Relaxed structures from a DFT study of Ge at the (21-31) twin boundary in hcp Ru

They can include metastable forms and reference structures, such as a clean host or a free molecule. Learned potentials proposed many of the starting structures, and made any amorphous part.

A periodic cell (GeRu167), relaxed in r2SCAN with the first 24 atoms held:
168
Lattice="8.6692 6.1701 0 -6.474 6.1701 0 0 0 24.8674" pbc="T T T"
Ru -2.416 6.273 0.571
Ru 2.632 6.273 0.571
Ru 7.68 6.273 0.571
Ru -1.919 2.56 0.914
Ru 3.129 2.56 0.914
Ru 1.702 8.73 0.914
Ru -0.534 4.715 1.592
Ru 4.514 4.715 1.592
Ru 3.087 10.885 1.592
Ru 0.551 2.303 1.689
Ru -0.875 8.473 1.689
Ru 4.173 8.473 1.689
Ru -2.361 2.955 23.524
Ru 2.687 2.955 23.524
Ru -3.431 5.287 23.465
Ru 1.617 5.287 23.465
Ru 6.665 5.287 23.465
Ru 1.261 9.125 23.524
Ru 0.234 3.251 24.295
Ru -1.192 9.421 24.295
Ru 3.856 9.421 24.295
Ru -5.105 6.892 24.648
Ru -0.057 6.892 24.648
Ru 4.99 6.892 24.648
Ru -3.018 4.411 2.403
Ru 2.031 4.411 2.404
Ru 0.603 10.58 2.404
Ru -4.117 6.792 2.514
Ru 0.931 6.792 2.515
Ru 5.978 6.792 2.514
Ru -0.162 0.36 3.262
Ru -1.589 6.531 3.263
Ru 3.459 6.53 3.263
Ru -1.247 2.755 3.479
Ru 3.801 2.756 3.48
Ru 2.374 8.925 3.479
Ru 1.273 2.462 4.162
Ru -0.154 8.632 4.164
Ru 4.894 8.631 4.163
Ru -4.866 4.866 4.259
Ru 0.182 4.865 4.258
Ru 5.229 4.866 4.261
Ru -2.344 4.576 4.995
Ru 2.704 4.576 5
Ru 1.277 10.746 4.996
Ru -3.409 6.973 5.142
Ru 1.639 6.973 5.14
Ru 6.685 6.972 5.139
Ru 0.538 0.511 5.859
Ru -0.888 6.681 5.861
Ru 4.16 6.681 5.863
Ru -0.538 2.932 6.021
Ru -1.964 9.102 6.028
Ru 3.082 9.102 6.025
Ru 1.994 2.62 6.739
Ru 0.563 8.79 6.739
Ru 5.613 8.789 6.736
Ru -4.141 5.039 6.882
Ru 0.91 5.038 6.889
Ru 5.956 5.038 6.888
Ru -1.619 4.757 7.629
Ru 3.433 4.753 7.64
Ru 2.005 10.923 7.636
Ru 2.376 7.147 7.764
Ru 7.423 7.146 7.761
Ru -2.671 7.152 7.769
Ru -5.203 6.85 8.476
Ru 4.893 6.848 8.485
Ru -0.159 6.858 8.483
Ru 0.184 3.101 8.589
Ru -1.247 9.272 8.609
Ru 3.804 9.266 8.601
Ru -2.314 2.808 9.287
Ru 2.735 2.804 9.31
Ru 1.303 8.973 9.291
Ru -3.451 5.184 9.53
Ru 1.595 5.187 9.524
Ru 6.638 5.177 9.544
Ru -0.547 1.108 10.349
Ru -0.937 4.913 10.251
Ru 4.101 4.895 10.288
Ru 2.684 11.066 10.26
Ru -1.983 7.296 10.378
Ru 3.079 7.281 10.365
Ru -4.487 7.046 11.03
Ru 0.57 7.064 11.027
Ru 5.625 7.066 11.032
Ru 0.892 3.222 11.061
Ru -0.52 9.381 11.119
Ru 4.553 9.396 11.087
Ru -1.646 2.92 11.861
Ru 3.303 2.923 11.929
Ru 1.96 9.089 11.857
Ru -2.791 5.44 12.205
Ru 7.304 5.456 12.209
Ru 2.23 5.478 12.257
Ru -5.48 6.051 12.997
Ru -0.42 6.06 13.003
Ru 4.61 6.085 12.99
Ru 0.501 3.601 13.332
Ru 4.127 9.777 13.35
Ru -0.924 9.817 13.359
Ru -0.885 1.456 14.023
Ru -2.273 7.588 14.035
Ru 2.735 7.636 14.031
Ru -1.964 3.873 14.119
Ru 1.645 10.036 14.116
Ge 3.068 3.884 14.177
Ru 1.596 1.744 14.834
Ru 0.174 7.93 14.831
Ru 5.226 7.933 14.832
Ru -3.768 5.544 14.943
Ru 1.257 5.567 14.942
Ru 6.322 5.56 14.946
Ru -1.253 5.794 15.71
Ru 3.81 5.857 15.719
Ru 2.371 11.991 15.68
Ru -0.17 3.408 15.909
Ru -1.572 9.569 15.909
Ru 3.436 9.593 15.912
Ru -2.692 3.711 16.591
Ru 2.342 3.695 16.616
Ru 0.932 9.884 16.601
Ru -3.025 7.471 16.68
Ru 2.014 7.482 16.693
Ru 7.069 7.477 16.693
Ru 0.927 1.597 17.423
Ru -0.501 7.76 17.436
Ru 4.535 7.754 17.418
Ru -4.489 5.369 17.573
Ru 0.553 5.368 17.576
Ru 5.615 5.365 17.574
Ru -1.966 5.663 18.289
Ru 3.089 5.657 18.28
Ru 1.658 11.829 18.293
Ru -0.886 3.241 18.455
Ru 4.164 3.235 18.455
Ru 2.741 9.411 18.459
Ru -3.418 3.552 19.169
Ru 1.639 3.555 19.156
Ru 0.204 9.722 19.168
Ru -3.759 7.304 19.318
Ru 1.29 7.301 19.319
Ru 6.334 7.305 19.313
Ru 0.184 1.419 20.067
Ru -1.24 7.588 20.067
Ru 3.809 7.59 20.07
Ru -5.233 5.196 20.194
Ru -0.185 5.195 20.193
Ru 4.861 5.196 20.194
Ru -2.701 5.49 20.915
Ru 2.346 5.49 20.915
Ru 7.394 5.492 20.911
Ru -1.614 3.073 21.031
Ru 3.433 3.074 21.032
Ru 2.007 9.244 21.033
Ru 0.882 3.371 21.719
Ru -0.544 9.541 21.719
Ru 4.506 9.538 21.716
Ru -4.455 7.161 21.967
Ru 0.592 7.161 21.967
Ru 5.641 7.16 21.969
Ru -0.497 1.277 22.696
Ru -1.925 7.445 22.696
Ru 3.123 7.446 22.697
Ru -0.887 5.06 22.796
Ru 4.162 5.06 22.797
Ru 2.735 11.23 22.796

A periodic cell (GeRu167), relaxed in r2SCAN with the first 24 atoms held:
168
Lattice="8.6692 6.1701 0 -6.474 6.1701 0 0 0 24.8674" pbc="T T T"
Ru -2.416 6.273 0.571
Ru 2.632 6.273 0.571
Ru 7.68 6.273 0.571
Ru -1.919 2.56 0.914
Ru 3.129 2.56 0.914
Ru 1.702 8.73 0.914
Ru -0.534 4.715 1.592
Ru 4.514 4.715 1.592
Ru 3.087 10.885 1.592
Ru 0.551 2.303 1.689
Ru -0.875 8.473 1.689
Ru 4.173 8.473 1.689
Ru -2.361 2.955 23.524
Ru 2.687 2.955 23.524
Ru -3.431 5.287 23.465
Ru 1.617 5.287 23.465
Ru 6.665 5.287 23.465
Ru 1.261 9.125 23.524
Ru 0.234 3.251 24.295
Ru -1.192 9.421 24.295
Ru 3.856 9.421 24.295
Ru -5.105 6.892 24.648
Ru -0.057 6.892 24.648
Ru 4.99 6.892 24.648
Ru -3.016 4.41 2.403
Ru 2.032 4.41 2.401
Ru 0.606 10.582 2.403
Ru -4.115 6.793 2.512
Ru 0.935 6.791 2.514
Ru 5.981 6.792 2.514
Ru -0.16 0.359 3.261
Ru -1.583 6.527 3.258
Ru 3.465 6.531 3.263
Ru -1.242 2.753 3.478
Ru 3.805 2.753 3.478
Ru 2.378 8.925 3.479
Ru 1.28 2.46 4.171
Ru -0.149 8.629 4.164
Ru 4.898 8.628 4.163
Ru -4.86 4.864 4.261
Ru 0.191 4.864 4.256
Ru 5.236 4.862 4.259
Ru -2.338 4.574 4.998
Ru 2.716 4.571 5.001
Ru 1.285 10.744 4.994
Ru -3.399 6.97 5.139
Ru 1.642 6.975 5.144
Ru 6.694 6.971 5.138
Ru 0.55 0.511 5.868
Ru -0.873 6.674 5.858
Ru 4.17 6.67 5.87
Ru -0.533 2.929 6.026
Ru -1.951 9.095 6.025
Ru 3.094 9.1 6.022
Ru 1.996 2.624 6.715
Ru 0.578 8.788 6.732
Ru 5.623 8.788 6.736
Ru -4.129 5.038 6.885
Ru 0.913 5.035 6.884
Ru 5.973 5.031 6.883
Ru -1.607 4.748 7.631
Ru 3.439 4.771 7.61
Ru 2.028 10.934 7.641
Ru -2.638 7.121 7.765
Ru 2.385 7.148 7.763
Ru 7.427 7.144 7.764
Ru -5.216 6.827 8.484
Ru 4.9 6.841 8.484
Ru -0.151 6.854 8.482
Ru 0.164 3.114 8.609
Ru -1.202 9.256 8.594
Ru 3.82 9.266 8.601
Ge 2.772 2.82 9.19
Ru -2.31 2.803 9.289
Ru 1.331 8.969 9.285
Ru -3.438 5.183 9.544
Ru 6.658 5.179 9.535
Ru 1.605 5.192 9.551
Ru -0.906 4.878 10.265
Ru 4.152 4.934 10.31
Ru 2.699 11.064 10.273
Ru -0.544 1.108 10.369
Ru -1.931 7.261 10.364
Ru 3.085 7.298 10.37
Ru 0.591 7.049 11.034
Ru 5.62 7.049 11.021
Ru -4.466 7.08 11.03
Ru 0.969 3.196 11.101
Ru -0.475 9.385 11.092
Ru 4.565 9.395 11.095
Ru 3.405 2.943 11.813
Ru -1.654 2.918 11.859
Ru 1.962 9.095 11.864
Ru -2.8 5.448 12.219
Ru 2.245 5.46 12.228
Ru 7.294 5.457 12.217
Ru -5.481 6.067 12.989
Ru -0.447 6.083 13.002
Ru 4.608 6.063 13.016
Ru 0.46 3.643 13.344
Ru -0.931 9.779 13.35
Ru 4.109 9.783 13.353
Ru -0.892 1.459 14.021
Ru -2.325 7.628 14.026
Ru 2.728 7.63 14.031
Ru -1.999 3.866 14.123
Ru 3.059 3.857 14.099
Ru 1.637 10.042 14.122
Ru 1.582 1.763 14.829
Ru 0.16 7.935 14.838
Ru 5.207 7.932 14.84
Ru -3.796 5.553 14.947
Ru 1.256 5.552 14.942
Ru 6.307 5.553 14.949
Ru -1.276 5.814 15.693
Ru 3.772 5.806 15.691
Ru 2.348 11.983 15.693
Ru -0.187 3.416 15.904
Ru -1.618 9.586 15.904
Ru 3.434 9.588 15.914
Ru -2.707 3.714 16.598
Ru 2.337 3.713 16.59
Ru 0.912 9.883 16.596
Ru -3.044 7.478 16.691
Ru 2.004 7.477 16.692
Ru 7.052 7.477 16.693
Ru 0.907 1.599 17.425
Ru -0.521 7.77 17.427
Ru 4.528 7.766 17.428
Ru -4.503 5.373 17.574
Ru 0.545 5.371 17.571
Ru 5.592 5.371 17.571
Ru -1.976 5.662 18.291
Ru 3.07 5.661 18.291
Ru 1.645 11.832 18.292
Ru -0.898 3.242 18.459
Ru 4.149 3.242 18.455
Ru 2.723 9.412 18.457
Ru -3.43 3.553 19.169
Ru 1.619 3.554 19.166
Ru 0.192 9.724 19.168
Ru -3.772 7.306 19.316
Ru 1.276 7.306 19.316
Ru 6.324 7.306 19.316
Ru 0.177 1.42 20.067
Ru -1.249 7.59 20.068
Ru 3.798 7.59 20.067
Ru -5.242 5.198 20.195
Ru -0.195 5.198 20.194
Ru 4.853 5.198 20.195
Ru -2.709 5.492 20.913
Ru 2.338 5.493 20.913
Ru 7.386 5.493 20.912
Ru -1.621 3.075 21.032
Ru 3.426 3.076 21.031
Ru 2 9.245 21.033
Ru 0.878 3.372 21.717
Ru -0.548 9.541 21.717
Ru 4.499 9.541 21.718
Ru -4.46 7.161 21.968
Ru 0.587 7.162 21.968
Ru 5.635 7.161 21.969
Ru -0.502 1.277 22.696
Ru -1.928 7.447 22.697
Ru 3.12 7.446 22.697
Ru -0.89 5.06 22.796
Ru 4.158 5.06 22.796
Ru 2.732 11.231 22.796

A slab (GeRu168, net moment 7.3 μB), relaxed in r2SCAN with the first 24 atoms held:
169
Lattice="8.6692 6.1701 0 -6.474 6.1701 0 0 0 36.56" pbc="T T F"
Ru -3.426 5.297 16.71
Ru 1.621 5.297 16.71
Ru 6.669 5.297 16.71
Ru -2.357 2.965 16.772
Ru 2.691 2.965 16.772
Ru 1.265 9.135 16.772
Ru 0.242 3.263 17.549
Ru -1.184 9.433 17.549
Ru 3.864 9.433 17.549
Ru -5.107 6.9 17.895
Ru -0.059 6.9 17.895
Ru 4.989 6.9 17.895
Ru -2.416 6.271 18.692
Ru 2.632 6.271 18.692
Ru 7.679 6.271 18.692
Ru -1.924 2.556 19.03
Ru 3.123 2.556 19.03
Ru 1.697 8.726 19.03
Ru -0.541 4.71 19.712
Ru 4.506 4.71 19.712
Ru 3.08 10.88 19.712
Ru 0.541 2.297 19.809
Ru -0.885 8.467 19.809
Ru 4.162 8.467 19.809
Ge 1.96 5.718 5.814
Ru 4.473 5.997 6.441
Ru -5.606 5.993 6.49
Ru -0.523 6.012 6.468
Ru 0.559 3.564 6.585
Ru -0.868 9.738 6.621
Ru 4.21 9.764 6.619
Ru -1.925 3.939 7.246
Ru 3.103 3.884 7.253
Ru 1.7 10.118 7.26
Ru -0.898 1.529 7.418
Ru -2.303 7.675 7.43
Ru 2.707 7.71 7.38
Ru 1.641 1.761 8.1
Ru 0.205 7.941 8.128
Ru 5.249 7.908 8.09
Ru -3.783 5.57 8.199
Ru 6.329 5.559 8.203
Ru 1.249 5.565 8.267
Ru -1.264 5.818 8.948
Ru 3.797 5.816 8.922
Ru 2.36 11.988 8.944
Ru -0.161 3.421 9.074
Ru -1.584 9.577 9.099
Ru 3.467 9.59 9.092
Ru -2.691 3.728 9.809
Ru 2.351 3.725 9.817
Ru 0.928 9.894 9.817
Ru -3.036 7.486 9.978
Ru 2.015 7.488 9.969
Ru 7.051 7.484 9.97
Ru 0.909 1.62 10.693
Ru -0.512 7.786 10.704
Ru 4.529 7.785 10.694
Ru -4.489 5.384 10.825
Ru 0.554 5.381 10.85
Ru 5.602 5.386 10.819
Ru -1.969 5.668 11.562
Ru 3.082 5.671 11.554
Ru 1.654 11.846 11.558
Ru -0.89 3.26 11.706
Ru 4.16 3.26 11.707
Ru 2.736 9.432 11.707
Ru -3.417 3.567 12.4
Ru 1.628 3.564 12.408
Ru 0.206 9.742 12.403
Ru -3.766 7.316 12.571
Ru 1.286 7.318 12.574
Ru 6.328 7.316 12.57
Ru 0.183 1.429 13.314
Ru -1.243 7.601 13.316
Ru 3.806 7.6 13.315
Ru -5.232 5.206 13.443
Ru -0.184 5.207 13.446
Ru 4.863 5.207 13.443
Ru -2.699 5.504 14.166
Ru 2.348 5.504 14.166
Ru 7.395 5.505 14.166
Ru -1.617 3.084 14.279
Ru 3.431 3.086 14.282
Ru 2.005 9.256 14.282
Ru 0.882 3.382 14.972
Ru -0.544 9.554 14.971
Ru 4.504 9.553 14.97
Ru -4.456 7.172 15.223
Ru 0.591 7.173 15.222
Ru 5.64 7.173 15.222
Ru -0.496 1.285 15.955
Ru 4.164 5.069 16.048
Ru -1.923 7.455 15.955
Ru 3.126 7.455 15.954
Ru 2.738 11.24 16.049
Ru -0.885 5.07 16.053
Ru -3.024 4.407 20.518
Ru 2.024 4.407 20.518
Ru 0.597 10.577 20.519
Ru -4.125 6.786 20.627
Ru 0.923 6.786 20.627
Ru 5.97 6.786 20.627
Ru -0.169 0.355 21.377
Ru -1.595 6.525 21.377
Ru 3.452 6.525 21.377
Ru -1.253 2.749 21.593
Ru 3.795 2.749 21.593
Ru 2.368 8.919 21.593
Ru 1.266 2.454 22.278
Ru -0.16 8.624 22.278
Ru 4.888 8.624 22.278
Ru -4.869 4.862 22.37
Ru 0.178 4.862 22.37
Ru 5.226 4.862 22.37
Ru -2.346 4.566 23.112
Ru 2.702 4.565 23.111
Ru 1.276 10.736 23.111
Ru -3.411 6.968 23.261
Ru 1.637 6.968 23.261
Ru 6.685 6.968 23.261
Ru 0.539 0.504 23.982
Ru -0.888 6.674 23.982
Ru 4.16 6.674 23.982
Ru -0.538 2.925 24.152
Ru -1.965 9.095 24.152
Ru 3.083 9.095 24.152
Ru 1.99 2.623 24.86
Ru 0.563 8.793 24.86
Ru 5.611 8.793 24.86
Ru -4.138 5.031 24.992
Ru 0.91 5.03 24.992
Ru 5.958 5.031 24.992
Ru -1.613 4.742 25.731
Ru 3.435 4.742 25.731
Ru 2.008 10.912 25.731
Ru -2.683 7.146 25.862
Ru 2.365 7.146 25.862
Ru 7.413 7.146 25.862
Ru -5.206 6.845 26.582
Ru -0.158 6.845 26.582
Ru 4.89 6.845 26.582
Ru 0.179 3.086 26.747
Ru -1.247 9.256 26.747
Ru 3.801 9.256 26.747
Ru -2.333 2.771 27.479
Ru 2.715 2.772 27.479
Ru 1.288 8.942 27.479
Ru -3.43 5.178 27.615
Ru 1.618 5.178 27.615
Ru 6.666 5.178 27.615
Ru -0.52 1.114 28.45
Ru -0.904 4.925 28.359
Ru 4.144 4.925 28.359
Ru -1.946 7.284 28.45
Ru 3.101 7.284 28.45
Ru 2.718 11.095 28.359
Ru -4.483 7.058 29.141
Ru 0.565 7.058 29.141
Ru 5.612 7.058 29.141
Ru 0.95 3.299 29.302
Ru -0.476 9.469 29.302
Ru 4.572 9.469 29.302
Ru -1.595 2.935 29.937
Ru 3.453 2.935 29.937
Ru 2.026 9.105 29.937
Ru -2.725 5.341 30.063
Ru 2.322 5.341 30.063
Ru 7.37 5.341 30.063

A slab (GeRu167, net moment 8.2 μB), relaxed in r2SCAN with the first 24 atoms held:
168
Lattice="8.6692 6.1701 0 -6.474 6.1701 0 0 0 36.56" pbc="T T F"
Ru -3.426 5.297 16.71
Ru 1.621 5.297 16.71
Ru 6.669 5.297 16.71
Ru -2.357 2.965 16.772
Ru 2.691 2.965 16.772
Ru 1.265 9.135 16.772
Ru 0.242 3.263 17.549
Ru -1.184 9.433 17.549
Ru 3.864 9.433 17.549
Ru -5.107 6.9 17.895
Ru -0.059 6.9 17.895
Ru 4.989 6.9 17.895
Ru -2.416 6.271 18.692
Ru 2.632 6.271 18.692
Ru 7.679 6.271 18.692
Ru -1.924 2.556 19.03
Ru 3.123 2.556 19.03
Ru 1.697 8.726 19.03
Ru -0.541 4.71 19.712
Ru 4.506 4.71 19.712
Ru 3.08 10.88 19.712
Ru 0.541 2.297 19.809
Ru -0.885 8.467 19.809
Ru 4.162 8.467 19.809
Ru -5.607 5.982 6.497
Ru -0.56 5.982 6.497
Ru 4.488 5.982 6.497
Ru 0.575 3.576 6.624
Ru -0.851 9.746 6.624
Ru 4.197 9.746 6.624
Ru -1.929 3.941 7.256
Ru 3.118 3.941 7.256
Ru 1.692 10.111 7.256
Ru -0.891 1.531 7.42
Ru -2.317 7.701 7.421
Ru 2.73 7.701 7.42
Ru 1.646 1.753 8.11
Ru 0.22 7.923 8.11
Ru 5.267 7.923 8.11
Ru -3.785 5.565 8.199
Ru 1.263 5.565 8.198
Ru 6.31 5.565 8.199
Ru -1.263 5.819 8.944
Ru 3.785 5.819 8.944
Ru 2.359 11.989 8.944
Ru -0.165 3.411 9.081
Ru -1.591 9.581 9.081
Ru 3.457 9.581 9.081
Ru -2.7 3.725 9.815
Ru 2.347 3.725 9.815
Ru 0.921 9.895 9.815
Ru -3.04 7.487 9.979
Ru 2.008 7.487 9.979
Ru 7.055 7.487 9.979
Ru 0.909 1.616 10.702
Ru -0.517 7.786 10.702
Ru 4.53 7.786 10.702
Ru -4.491 5.386 10.828
Ru 0.556 5.386 10.828
Ru 5.604 5.386 10.828
Ru -1.967 5.671 11.559
Ru 3.081 5.671 11.559
Ru 1.655 11.841 11.559
Ru -0.89 3.261 11.707
Ru 4.158 3.261 11.707
Ru 2.732 9.431 11.707
Ru -3.419 3.569 12.402
Ru 1.629 3.568 12.402
Ru 0.202 9.739 12.402
Ru -3.765 7.316 12.572
Ru 1.283 7.316 12.572
Ru 6.331 7.316 12.572
Ru 0.184 1.43 13.315
Ru -1.242 7.599 13.315
Ru 3.806 7.599 13.315
Ru -5.232 5.206 13.444
Ru -0.185 5.205 13.444
Ru 4.863 5.206 13.444
Ru -2.7 5.505 14.168
Ru 2.348 5.505 14.168
Ru 7.395 5.505 14.168
Ru -1.617 3.084 14.281
Ru 3.431 3.084 14.281
Ru 2.005 9.254 14.281
Ru 0.881 3.383 14.972
Ru -0.545 9.553 14.972
Ru 4.503 9.553 14.972
Ru -4.456 7.173 15.224
Ru 0.592 7.173 15.223
Ru 5.639 7.173 15.223
Ru -0.496 1.285 15.957
Ru -0.884 5.07 16.048
Ru 4.163 5.07 16.049
Ru -1.922 7.455 15.956
Ru 3.125 7.455 15.957
Ru 2.737 11.24 16.049
Ru -3.023 4.407 20.518
Ru 2.024 4.406 20.521
Ru 0.596 10.577 20.518
Ru -4.125 6.786 20.627
Ru 0.923 6.786 20.631
Ru 5.971 6.786 20.627
Ru -0.17 0.355 21.377
Ru -1.596 6.525 21.38
Ru 3.453 6.526 21.378
Ru -1.253 2.75 21.593
Ru 3.794 2.748 21.594
Ru 2.368 8.919 21.593
Ru 1.266 2.455 22.28
Ru -0.158 8.625 22.279
Ru 4.887 8.623 22.276
Ru -4.869 4.86 22.372
Ru 0.179 4.862 22.378
Ru 5.226 4.862 22.37
Ru -2.346 4.567 23.113
Ru 2.702 4.568 23.108
Ru 1.277 10.735 23.11
Ru -3.411 6.969 23.261
Ru 1.637 6.969 23.262
Ru 6.684 6.967 23.26
Ru 0.539 0.504 23.98
Ru -0.887 6.676 23.981
Ru 4.158 6.674 23.984
Ru -0.543 2.926 24.147
Ru 3.085 9.099 24.149
Ru -1.961 9.098 24.152
Ru 1.988 2.626 24.857
Ru 0.569 8.786 24.864
Ru 5.609 8.794 24.86
Ru -4.139 5.03 24.992
Ru 0.912 5.034 24.994
Ru 5.962 5.028 24.992
Ru -1.616 4.745 25.728
Ru 3.436 4.739 25.736
Ru 2.015 10.906 25.732
Ru -2.684 7.15 25.867
Ru 2.373 7.136 25.889
Ru 7.411 7.141 25.858
Ru -5.202 6.848 26.579
Ru 4.895 6.845 26.579
Ru -0.166 6.85 26.601
Ru -1.248 9.253 26.747
Ru 0.181 3.092 26.751
Ru 3.796 9.244 26.758
Ru -2.333 2.777 27.472
Ru 2.715 2.773 27.47
Ru 1.282 8.938 27.49
Ru -3.431 5.183 27.616
Ru 1.599 5.167 27.575
Ru 6.678 5.177 27.603
Ru -0.921 4.929 28.341
Ru 4.17 4.918 28.34
Ru -0.51 1.119 28.447
Ru 2.713 11.095 28.357
Ru -1.958 7.293 28.461
Ru 3.116 7.29 28.467
Ru -4.477 7.053 29.145
Ru 5.628 7.07 29.126
Ru 0.555 7.057 29.159
Ru 0.895 3.236 29.292
Ru -0.492 9.49 29.305
Ru 4.574 9.465 29.3
Ru -1.614 2.926 29.94
Ru 3.441 2.942 29.925
Ru 2.008 9.147 29.938
Ru -2.724 5.342 30.069
Ge 2.243 5.3 30.053
Ru 7.36 5.366 30.062

A slab (GeRu167, net moment 7.8 μB), relaxed in r2SCAN with the first 24 atoms held:
168
Lattice="8.6692 6.1701 0 -6.474 6.1701 0 0 0 36.56" pbc="T T F"
Ru -3.426 5.297 16.71
Ru 1.621 5.297 16.71
Ru 6.669 5.297 16.71
Ru -2.357 2.965 16.772
Ru 2.691 2.965 16.772
Ru 1.265 9.135 16.772
Ru 0.242 3.263 17.549
Ru -1.184 9.433 17.549
Ru 3.864 9.433 17.549
Ru -5.107 6.9 17.895
Ru -0.059 6.9 17.895
Ru 4.989 6.9 17.895
Ru -2.416 6.271 18.692
Ru 2.632 6.271 18.692
Ru 7.679 6.271 18.692
Ru -1.924 2.556 19.03
Ru 3.123 2.556 19.03
Ru 1.697 8.726 19.03
Ru -0.541 4.71 19.712
Ru 4.506 4.71 19.712
Ru 3.08 10.88 19.712
Ru 0.541 2.297 19.809
Ru -0.885 8.467 19.809
Ru 4.162 8.467 19.809
Ru -0.638 5.944 6.501
Ru -5.6 5.95 6.494
Ru 4.504 5.995 6.488
Ge 0.625 3.598 6.623
Ru -0.837 9.744 6.62
Ru 4.192 9.745 6.625
Ru -1.928 3.987 7.248
Ru 3.138 3.933 7.252
Ru 1.689 10.097 7.258
Ru -0.924 1.523 7.414
Ru -2.314 7.697 7.425
Ru 2.739 7.697 7.41
Ru 1.658 1.76 8.084
Ru 0.226 7.911 8.107
Ru 5.253 7.917 8.113
Ru -3.778 5.557 8.208
Ru 1.254 5.57 8.249
Ru 6.321 5.571 8.191
Ru 3.786 5.81 8.935
Ru 2.352 11.986 8.937
Ru -1.265 5.829 8.977
Ru -0.167 3.427 9.131
Ru -1.585 9.581 9.079
Ru 3.453 9.578 9.083
Ru -2.702 3.722 9.813
Ru 2.35 3.728 9.816
Ru 0.918 9.893 9.817
Ru -3.036 7.487 9.987
Ru 2.01 7.482 9.971
Ru 7.063 7.487 9.96
Ru 0.916 1.614 10.69
Ru -0.519 7.784 10.7
Ru 4.535 7.785 10.704
Ru -4.49 5.385 10.823
Ru 0.561 5.38 10.832
Ru 5.601 5.381 10.83
Ru -1.964 5.67 11.565
Ru 3.082 5.669 11.56
Ru 1.655 11.843 11.554
Ru -0.89 3.257 11.701
Ru 4.16 3.263 11.703
Ru 2.731 9.43 11.707
Ru -3.417 3.567 12.402
Ru 1.632 3.564 12.404
Ru 0.203 9.739 12.402
Ru -3.765 7.313 12.571
Ru 1.286 7.32 12.573
Ru 6.33 7.316 12.572
Ru 0.185 1.43 13.312
Ru -1.243 7.601 13.314
Ru 3.806 7.599 13.314
Ru -5.232 5.205 13.444
Ru -0.184 5.205 13.449
Ru 4.864 5.206 13.443
Ru -2.701 5.504 14.169
Ru 2.349 5.504 14.167
Ru 7.396 5.503 14.167
Ru -1.616 3.084 14.276
Ru 3.431 3.084 14.282
Ru 2.005 9.253 14.281
Ru 0.882 3.381 14.971
Ru -0.544 9.553 14.972
Ru 4.503 9.552 14.971
Ru -4.457 7.173 15.224
Ru 0.592 7.173 15.222
Ru 5.64 7.173 15.221
Ru -0.496 1.286 15.954
Ru -0.885 5.069 16.05
Ru 4.163 5.07 16.049
Ru -1.922 7.454 15.957
Ru 3.125 7.455 15.956
Ru 2.737 11.24 16.049
Ru -3.024 4.407 20.518
Ru 2.024 4.407 20.519
Ru 0.597 10.577 20.518
Ru -4.125 6.785 20.627
Ru 0.923 6.786 20.627
Ru 5.971 6.786 20.627
Ru -0.169 0.355 21.377
Ru -1.596 6.526 21.377
Ru 3.452 6.526 21.377
Ru -1.253 2.749 21.593
Ru 3.794 2.749 21.593
Ru 2.368 8.919 21.593
Ru 1.266 2.454 22.278
Ru -0.16 8.624 22.278
Ru 4.888 8.624 22.278
Ru -4.869 4.862 22.37
Ru 0.178 4.862 22.37
Ru 5.226 4.862 22.37
Ru -2.346 4.566 23.112
Ru 2.702 4.566 23.111
Ru 1.276 10.736 23.111
Ru -3.411 6.968 23.261
Ru 1.637 6.968 23.261
Ru 6.685 6.968 23.261
Ru 0.539 0.504 23.982
Ru -0.887 6.674 23.982
Ru 4.16 6.674 23.982
Ru -0.538 2.925 24.152
Ru -1.965 9.095 24.152
Ru 3.083 9.095 24.152
Ru 1.99 2.623 24.86
Ru 0.563 8.793 24.859
Ru 5.611 8.793 24.859
Ru -4.138 5.031 24.992
Ru 0.91 5.031 24.992
Ru 5.958 5.031 24.991
Ru -1.613 4.742 25.731
Ru 3.435 4.742 25.731
Ru 2.009 10.912 25.731
Ru -2.683 7.146 25.862
Ru 2.365 7.146 25.862
Ru 7.413 7.146 25.862
Ru -5.206 6.845 26.582
Ru -0.158 6.845 26.582
Ru 4.89 6.845 26.582
Ru 0.179 3.086 26.747
Ru -1.247 9.256 26.747
Ru 3.801 9.256 26.747
Ru -2.333 2.772 27.479
Ru 2.715 2.772 27.479
Ru 1.289 8.942 27.479
Ru -3.43 5.179 27.615
Ru 1.618 5.179 27.615
Ru 6.666 5.179 27.615
Ru -0.52 1.114 28.45
Ru -0.904 4.925 28.359
Ru 4.144 4.925 28.359
Ru -1.946 7.284 28.449
Ru 3.101 7.284 28.45
Ru 2.718 11.095 28.359
Ru -4.483 7.058 29.141
Ru 0.565 7.058 29.141
Ru 5.612 7.058 29.141
Ru 0.951 3.299 29.302
Ru -0.476 9.469 29.302
Ru 4.572 9.469 29.302
Ru -1.595 2.935 29.937
Ru 3.453 2.935 29.937
Ru 2.026 9.105 29.937
Ru -2.725 5.341 30.063
Ru 2.322 5.341 30.063
Ru 7.37 5.342 30.063
